Computed values

ωB97M-V/SMD//B3LYP-D4 with no outer waters run on aqueous conversion of [Cu(HSO4)(H2O)3] (distorted seesaw, singlet, ligand bound by 1 sulfuryl O, protonated at sulfuryl O) to [Cu(HSO4)(H2O)] (linear, singlet, ligand bound by 1 sulfuryl O, protonated at sulfuryl O), balanced by liquid water; ligand, in any protonation state: sulfate (remark: not checked against measurements) finished: standard Gibbs energy change at 25 °C = 3.6 kJ/mol
r2SCAN-D4/SMD//B3LYP-D4 with no outer waters run on aqueous conversion of [PbF(OH)(H2O)2] (seesaw, singlet) to [PbF(OH)] (bent, singlet), balanced by liquid water (remark: not checked against measurements) finished: standard Gibbs energy change at 25 °C = 6.2 kJ/mol
ωB97M-V/SMD//B3LYP-D4 with no outer waters run on the aqueous conversion of [Sn(C3H4N2)(OH)(H2O)]⁺ (distorted trigonal pyramidal, singlet, ligand bound by 1 ring N, protonated at ring N) to [Sn(C3H4N2)(OH)(H2O)2]⁺ (seesaw, singlet, ligand bound by 1 ring N, protonated at ring N), balanced by liquid water; ligand, in any protonation state: imidazole (remark: not checked against measurements) finished: standard Gibbs energy change at 25 °C = 1.1 kJ/mol
r2SCAN-D4/SMD//B3LYP-D4 with no outer waters run on aqueous conversion of [Ni(P2O7)(H2O)4]²⁻ (octahedral, triplet, ligand bound by 2 phosphoryl O) to [Ni(P2O7)(H2O)5]²⁻ (octahedral, triplet, ligand bound by 1 phosphoryl O), balanced by liquid water; ligand, in any protonation state: pyrophosphate (remark: not checked against measurements) finished: standard Gibbs energy change at 25 °C = 25.2 kJ/mol
PBE0-D3(BJ)/SMD//B3LYP-D4 with no outer waters run on aqueous conversion of [Y(OH)2(H2O)5]⁺ (capped octahedral, singlet) to [Y(OH)2(H2O)6]⁺ (dodecahedral, singlet), balanced by liquid water (remark: not checked against measurements) finished: standard Gibbs energy change at 25 °C = 8.1 kJ/mol
LC-ωPBE-D3(BJ)/SMD//B3LYP-D4 with no outer waters run on aqueous conversion of [Cu(C7H6N2)(OH)(H2O)4]⁺ (octahedral, doublet, ligand bound by 1 ring N, protonated at ring N) to [Cu(C7H6N2)(OH)(H2O)3]⁺ (square pyramidal, doublet, ligand bound by 1 ring N, protonated at ring N), balanced by liquid water; ligand, in any protonation state: benzimidazole (remark: not checked against measurements) finished: standard Gibbs energy change at 25 °C = -9.7 kJ/mol
ωB97M-V/SMD//B3LYP-D4 with no outer waters run on aqueous conversion of [VO(C6H7O7)(OH)(H2O)]⁺ (distorted octahedral, singlet, ligand bound by 1 alcohol O and 2 carboxyl O, protonated at carboxyl O ×3) to [VO(C6H7O7)(OH)(H2O)2]⁺ (octahedral, singlet, ligand bound by 1 alcohol O and 1 carboxyl O, protonated at carboxyl O ×3), balanced by liquid water; ligand, in any protonation state: citrate (remark: not checked against measurements) finished: standard Gibbs energy change at 25 °C = 5.6 kJ/mol
PBE0-D3(BJ)/SMD//B3LYP-D4 with no outer waters run on the aqueous conversion of [Sb(C2O4)(OH)(H2O)] (distorted seesaw, singlet, ligand bound by 2 carboxyl O) to [Sb(C2O4)(OH)(H2O)2] (square pyramidal, singlet, ligand bound by 2 carboxyl O), balanced by liquid water; ligand, in any protonation state: oxalate (remark: not checked against measurements) finished: standard Gibbs energy change at 25 °C = 5.8 kJ/mol
ωB97M-V/SMD//B3LYP-D4 with 12 explicit outer waters and a learned potential's vibrations run on aqueous conversion of [Ag(CH2N5)(H2O)] (linear, singlet, ligand bound by 1 ring N) to [Ag(CH2N5)(H2O)2] (T-shaped, singlet, ligand bound by 1 ring N), balanced by liquid water; ligand, in any protonation state: 5-aminotetrazolate (remark: not checked against measurements; unsure by about 10 kJ/mol) finished: standard Gibbs energy change at 25 °C = 2.0 kJ/mol
LC-ωPBE-D3(BJ)/SMD//B3LYP-D4 with no outer waters run on aqueous conversion of [Fe(C5HF6O2)(H2O)4]²⁺ (octahedral, sextet, ligand bound by 2 carbonyl O) to [Fe(C5HF6O2)(H2O)5]²⁺ (octahedral, sextet, ligand bound by 1 carbonyl O), balanced by liquid water; ligand, in any protonation state: hexafluoroacetylacetonate (remark: not checked against measurements) finished: standard Gibbs energy change at 25 °C = 28.9 kJ/mol
PBE0-D3(BJ)/SMD//B3LYP-D4 with no outer waters run on aqueous conversion of [Pb(C3H4N2)(H2O)3]²⁺ (distorted seesaw, singlet, ligand bound by 1 ring N, protonated at ring N) to [Pb(C3H4N2)(H2O)2]²⁺ (trigonal pyramidal, singlet, ligand bound by 1 ring N, protonated at ring N), balanced by liquid water; ligand, in any protonation state: imidazole (remark: not checked against measurements) finished: standard Gibbs energy change at 25 °C = 3.1 kJ/mol
LC-ωPBE-D3(BJ)/SMD//B3LYP-D4 with no outer waters run on aqueous conversion of [Co(SO4)(OH)(H2O)4]⁻ (octahedral, quartet, ligand bound by 1 sulfuryl O) to [Co(SO4)(OH)(H2O)2]⁻ (tetrahedral, quartet, ligand bound by 1 sulfuryl O), balanced by liquid water; ligand, in any protonation state: sulfate (remark: not checked against measurements) finished: standard Gibbs energy change at 25 °C = -6.9 kJ/mol
r2SCAN-D4/SMD//B3LYP-D4 with no outer waters run on aqueous conversion of [Ga(C3H4N2)(OH)(H2O)4]²⁺ (octahedral, singlet, ligand bound by 1 ring N, protonated at ring N) to [Ga(C3H4N2)(OH)(H2O)3]²⁺ (trigonal bipyramidal, singlet, ligand bound by 1 ring N, protonated at ring N), balanced by liquid water; ligand, in any protonation state: imidazole (remark: not checked against measurements) finished: standard Gibbs energy change at 25 °C = 15.1 kJ/mol
LC-ωPBE-D3(BJ)/SMD//B3LYP-D4 with no outer waters run on the aqueous conversion of [In(C2H3N)(H2O)5]³⁺ (octahedral, singlet, ligand bound by 1 N) to [In(C2H3N)(H2O)6]³⁺ (pentagonal bipyramidal, singlet, ligand bound by 1 N), balanced by liquid water; ligand, in any protonation state: acetonitrile (remark: not checked against measurements) finished: standard Gibbs energy change at 25 °C = 27.2 kJ/mol
PBE0-D3(BJ)/SMD//B3LYP-D4 with no outer waters run on aqueous conversion of [TiF(OH)4]⁻ (trigonal bipyramidal, singlet) to [TiOF(OH)2(H2O)]⁻ (trigonal bipyramidal, singlet), balanced by liquid water (remark: not checked against measurements) finished: standard Gibbs energy change at 25 °C = 10.9 kJ/mol
r2SCAN-D4/SMD//B3LYP-D4 with no outer waters run on the aqueous conversion of [Y(H3SiO4)(H2O)7]²⁺ (dodecahedral, singlet, ligand bound by 1 O, protonated at O ×3) to [Y(H3SiO4)(H2O)6]²⁺ (capped trigonal prismatic, singlet, ligand bound by 1 O, protonated at O ×3), balanced by liquid water; ligand, in any protonation state: silicate (remark: not checked against measurements) finished: standard Gibbs energy change at 25 °C = 8.4 kJ/mol
LC-ωPBE-D3(BJ)/SMD//B3LYP-D4 with no outer waters run on aqueous conversion of [SnF3(H2O)3]⁺ (octahedral, singlet) to [SnF3(H2O)4]⁺ (pentagonal bipyramidal, singlet), balanced by liquid water (remark: not checked against measurements) finished: standard Gibbs energy change at 25 °C = 31.6 kJ/mol
PBE0-D3(BJ)/SMD//B3LYP-D4 with no outer waters run on aqueous conversion of [B(HO2)2(OH)2]⁻ (tetrahedral, singlet, ligand bound by 2 O, protonated at O ×2) to [B(HO2)(O2)(OH)]⁻ (tetrahedral, singlet, ligand bound by 3 O, protonated at O), balanced by liquid water; ligand, in any protonation state: peroxide (remark: not checked against measurements) finished: standard Gibbs energy change at 25 °C = 19.8 kJ/mol
r2SCAN-D4/SMD//B3LYP-D4 with no outer waters run on the aqueous conversion of [Hg(NH3)(H2O)5]²⁺ (distorted octahedral, singlet) to [Hg(NH3)(H2O)3]²⁺ (seesaw, singlet), balanced by liquid water (remark: not checked against measurements) finished: standard Gibbs energy change at 25 °C = 1.3 kJ/mol
ωB97M-V/SMD//B3LYP-D4 with no outer waters run on the aqueous conversion of [Ce(C2H5O7P2)(OH)(H2O)5]⁻ (square antiprismatic, doublet, ligand bound by 2 phosphoryl O, protonated at alcohol O and phosphoryl O) to [Ce(C2H5O7P2)(OH)(H2O)4]⁻ (capped octahedral, doublet, ligand bound by 2 phosphoryl O, protonated at alcohol O and phosphoryl O), balanced by liquid water; ligand, in any protonation state: 1-hydroxyethane-1,1-diphosphonate (remark: not checked against measurements) finished: standard Gibbs energy change at 25 °C = 2.7 kJ/mol
ωB97M-V/SMD//B3LYP-D4 with no outer waters run on aqueous conversion of C7H5NO4 (singlet, protonated at carboxyl O ×2) to C7H5NO4 (singlet, protonated at carboxyl O and ring N), ligand, in any protonation state: dipicolinate (remark: not checked against measurements) finished: standard Gibbs energy change at 25 °C = 14.4 kJ/mol
ωB97M-V/SMD//B3LYP-D4 with no outer waters run on aqueous conversion of [In(C3H2O4)(H2O)4]⁺ (octahedral, singlet, ligand bound by 2 carboxyl O) to [In(C3H2O4)(H2O)5]⁺ (capped trigonal prismatic, singlet, ligand bound by 2 carboxyl O), balanced by liquid water; ligand, in any protonation state: malonate (remark: not checked against measurements) finished: standard Gibbs energy change at 25 °C = 13.4 kJ/mol
PBE0-D3(BJ)/SMD//B3LYP-D4 with no outer waters run on aqueous conversion of [Sr(H2PO4)(H2O)7]⁺ (square antiprismatic, singlet, ligand bound by 1 phosphoryl O, protonated at phosphoryl O ×2) to [Sr(H2PO4)(H2O)6]⁺ (capped trigonal prismatic, singlet, ligand bound by 1 phosphoryl O, protonated at phosphoryl O ×2), balanced by liquid water; ligand, in any protonation state: phosphate (remark: not checked against measurements) finished: standard Gibbs energy change at 25 °C = 1.5 kJ/mol
LC-ωPBE-D3(BJ)/SMD//B3LYP-D4 with no outer waters run on aqueous conversion of [TiO(CHO2)(OH)(H2O)3] (distorted octahedral, singlet, ligand bound by 1 carboxyl O) to [TiO(CHO2)(OH)(H2O)2] (square pyramidal, singlet, ligand bound by 1 carboxyl O), balanced by liquid water; ligand, in any protonation state: formate (remark: not checked against measurements) finished: standard Gibbs energy change at 25 °C = -4.3 kJ/mol
r2SCAN-D4/SMD//B3LYP-D4 with no outer waters run on aqueous conversion of [TaO(C6H4NO2)(OH)2(H2O)] (distorted octahedral, singlet, ligand bound by 1 carboxyl O and 1 ring N) to [Ta(C6H4NO2)(OH)4] (octahedral, singlet, ligand bound by 1 carboxyl O and 1 ring N), balanced by liquid water; ligand, in any protonation state: picolinate (remark: not checked against measurements) finished: standard Gibbs energy change at 25 °C = -10.6 kJ/mol
r2SCAN-D4/SMD//B3LYP-D4 with no outer waters run on aqueous conversion of [Ni(C6H4O2)2(H2O)2]²⁻ (octahedral, triplet, ligand bound by 4 phenolic O) to [Ni(C6H4O2)2]²⁻ (tetrahedral, triplet, ligand bound by 4 phenolic O), balanced by liquid water; ligand, in any protonation state: catecholate (remark: not checked against measurements) finished: standard Gibbs energy change at 25 °C = 3.8 kJ/mol
ωB97M-V/SMD//B3LYP-D4 with 12 explicit outer waters and a learned potential's vibrations run on aqueous conversion of [Bi(H2O2)(OH)(H2O)4]²⁺ (pentagonal pyramidal, singlet, ligand bound by 1 OH, protonated at O and coordinated O) to [Bi(HO2)(H2O)6]²⁺ (pentagonal bipyramidal, singlet, ligand bound by 1 O, protonated at O), balanced by liquid water; ligand, in any protonation state: peroxide (remark: not checked against measurements; unsure by about 10 kJ/mol) finished: standard Gibbs energy change at 25 °C = 13.0 kJ/mol
r2SCAN-D4/SMD//B3LYP-D4 with no outer waters run on aqueous conversion of [Co(C2HO4)(H2O)5]⁺ (octahedral, quartet, ligand bound by 1 carboxyl O, protonated at carboxyl O) to [Co(C2HO4)(H2O)4]⁺ (octahedral, quartet, ligand bound by 2 carboxyl O, protonated at carboxyl O), balanced by liquid water; ligand, in any protonation state: oxalate (remark: not checked against measurements) finished: standard Gibbs energy change at 25 °C = -9.8 kJ/mol
LC-ωPBE-D3(BJ)/SMD//B3LYP-D4 with no outer waters run on aqueous conversion of [MoO2(C6H6O7)(OH)]⁻ (distorted octahedral, singlet, ligand bound by 1 alcohol O and 2 carboxyl O, protonated at carboxyl O ×2) to [MoO2(C6H6O7)(OH)]⁻ (trigonal bipyramidal, singlet, ligand bound by 1 alcohol O and 1 carboxyl O, protonated at carboxyl O ×2), ligand, in any protonation state: citrate (remark: not checked against measurements) finished: standard Gibbs energy change at 25 °C = 17.0 kJ/mol
r2SCAN-D4/SMD//B3LYP-D4 with no outer waters run on aqueous conversion of [Cu(C3H3O4)(H2O)4]⁺ (square pyramidal, doublet, ligand bound by 1 carboxyl O, protonated at carboxyl O) to [Cu(C3H3O4)(H2O)5]⁺ (octahedral, doublet, ligand bound by 1 carboxyl O, protonated at carboxyl O), balanced by liquid water; ligand, in any protonation state: malonate (remark: not checked against measurements) finished: standard Gibbs energy change at 25 °C = 4.6 kJ/mol
LC-ωPBE-D3(BJ)/SMD//B3LYP-D4 with no outer waters run on the aqueous conversion of [La(NH3)(H2O)7]³⁺ (square antiprismatic, singlet) to [La(NH3)(H2O)8]³⁺ (tricapped trigonal prismatic, singlet), balanced by liquid water (remark: not checked against measurements) finished: standard Gibbs energy change at 25 °C = 9.1 kJ/mol
PBE0-D3(BJ)/SMD//B3LYP-D4 with no outer waters run on aqueous conversion of [Ti(CH3O3S)(OH)3(H2O)2] (distorted octahedral, singlet, ligand bound by 1 sulfuryl O) to [Ti(CH3O3S)(OH)3(H2O)] (trigonal bipyramidal, singlet, ligand bound by 1 sulfuryl O), balanced by liquid water; ligand, in any protonation state: methanesulfonate (remark: not checked against measurements) finished: standard Gibbs energy change at 25 °C = 8.6 kJ/mol